Computed values

| formula | case | functional | remark | initial-state O 1s binding-energy shift (relative to its element's mean in the defect-free film) [eV] | initial-state O 1s binding-energy shift (relative to the same atom without the defect) [eV] |
|---|---|---|---|---|---|
| a-InGaZnO₄ model prepared by cooling at 270 K/ps | O atom (bonded to 1 In, 1 Ga and 1 Zn; to 1 In, 1 Ga and 2 Zn without the defect; 3.45 Å from the defect) at an O vacancy (charge 0; the missing O was bonded to 1 In, 1 Ga and 1 Zn; nearest metals Zn at 1.3 Å, Ga at 2.0 Å, In at 2.4 Å, Ga at 3.2 Å and Ga at 3.5 Å) | r²SCAN | not checked against measurements; a learned potential made the glass; with the core hole its sign may differ | -0.38 | 0.37 |